Formula, Case, Theory, Remark, Result
gas-phase oxidative addition Rh(EtCp)(CO) + NH3 → RhH(EtCp)(NH2)(CO), -, PBE0-D3(BJ)//ωB97X-D3(BJ), the same calculation in ωB97M-V missed its lab check on activation energies, ΔH‡(298 K) relative to separated reactants on the singlet surface -3.6 kJ/mol
gas-phase formation of HfCl₃I and HCl from HfCl₄ and HI by protonolysis, -, PW6B95-D3(BJ)//ωB97X-D3(BJ), the same calculation in ωB97M-V missed its lab check on activation energies, ΔH‡(298 K) relative to separated reactants on the singlet surface 31.5 kJ/mol
gas-phase reaction InH2(NCO) → InH + HNCO, -, CCSD(T)//PBE0-D3(BJ), not checked against measurements, ΔH‡_298K for a single step 197.2 kJ/mol
gas-phase reaction CoCp2 + H2 → CoCpH + CpH, -, r2SCAN-D4//PBE0-D3(BJ), not checked against measurements; the saddle lies below the separated products; a ground state's spin is unsure; the products need a change of spin; oxidative addition wasn't searched, "one-step enthalpic barrier at 298 K, measured from the isolated reactants 127.9 kJ/mol"
gas-phase reaction WF6 + SiH4 → WHF5 + SiH3F, -, PBE0-D3(BJ), not checked against measurements, "one-step enthalpic barrier at 298 K, measured from the isolated reactants 106.4 kJ/mol; activation entropy at 298 K and 1 bar for a single step, relative to separated reactants -125 J/(mol K)"
gas-phase reaction Sb(NMe2)3 + H2O → Sb(NMe2)2(OH) + HNMe2, -, ωB97M(2)//PBE0-D3(BJ), not checked against measurements; the barrier from the reactants' complex may be much higher, "one-step enthalpic barrier at 298 K, measured from the isolated reactants 22.8 kJ/mol"
gas-phase reaction ZnH(NEt2) → ZnH2 + EtN=CHMe, -, r2SCAN-D4//PBE0-D3(BJ), not checked against measurements, ΔH‡_298K for a single step 152.5 kJ/mol
the gas-phase reaction Si(CH3)3(N(CH3)2) + Si(OH)(OSiH3)3 → Si(CH3)3(OSi(OSiH3)3) + HN(CH3)2, second reactant: a molecular model of a lone silanol; surface modeled: silica, r2SCAN-D4//ωB97X-D3(BJ), not checked against measurements, ΔH‡(298 K) relative to separated reactants on the singlet surface 16.1 kJ/mol
the gas-phase reaction SiH2(NMe2)2 + NH3 → SiH2(NH2)(NMe2) + HNMe2, -, CCSD(T)//PBE0-D3(BJ), not checked against measurements; the barrier from the reactants' complex may be much higher, "one-step enthalpic barrier at 298 K, measured from the isolated reactants 106.4 kJ/mol"
gas-phase reaction InH2(vinyl) → InH3 + C2H2, -, ωB97M-V//PBE0-D3(BJ), not checked against measurements, ΔH‡_298K for a single step 210.0 kJ/mol; single-step Gibbs free energy barrier at 298 K and 1 bar 212 kJ/mol; single-step Gibbs free energy barrier at 500 K and 1 bar 213 kJ/mol; single-step Gibbs free energy barrier at 700 K and 1 bar 213 kJ/mol
the gas-phase oxidative addition RhCl(CO) + H2 → RhH2Cl(CO), -, ωB97M-V//ωB97X-D3(BJ), this method missed its lab check on activation energies; spin-contaminated, ΔH‡(298 K) relative to separated reactants on the singlet surface 20.8 kJ/mol
gas-phase reaction CoCp2 + Si(OH)(NH2)3 → Co(OSi(NH2)3)Cp + CpH, second reactant: a molecular model of a silanol on nitride; surface modeled: silicon nitride, r2SCAN-D4//ωB97X-D3(BJ), "not checked against measurements; the saddle lies below the separated products; another of the model's groups binds in the highest saddle, which may lie too low", "Δ‡H at 298 K (quartet path, vs. separated reactants) 72.9 kJ/mol"